Calculated properties

Q: What does r²SCAN+SOC give for Nb$_{2}$AuB$_{2}$ (#65)?
A: The electronic density of states near the Fermi level (within about 0.2 eV) is 0.347 states/eV per atom.

Q: What does PBEsol give for MgLaPt (#129)?
A: The average volume per atom is 22.9 Å³/atom.

Q: What does r²SCAN-L give for Y$_{6}$Cu$_{2}$AlIn$_{3}$ (#107) (remark: doubtful: it includes the strain energy of another functional's geometry)?
A: The formation energy from the elements is -0.42 eV/atom.

Q: What does HISS give for WC-type niobium(III) nitride?
A: The computed band-gap energy is 0.00 eV.
Measurements on NbN (δ, cubic, Fm-3m) find a band gap of 0 eV (a metal, no gap).

Task: estimate the revTPSS result for B2 RuGa (Pm-3m).
Answer: electronic density of states near the Fermi level (within about 0.4 eV) 0.830 states/eV per atom

Task: estimate the PBEsol+SOC result for NaRuO$_{3}$ (#167).
Answer: electronic density of states near the Fermi level (within about 0.2 eV) 0.437 states/eV per atom, largest atomic spin magnetic moment 1.033 μB and maximum absolute m$_{orb}$ over all atomic sites 0.019 μB

Q: What does r2SCAN give for Sc$_{2}$S$_{2}$Te (#71)?
A: The electron effective mass m* is 0.72 m_e.

Task: estimate the PBEsol result for RbNaIn2Si2 (P4mm).
Answer: average volume per atom 27.7 Å³/atom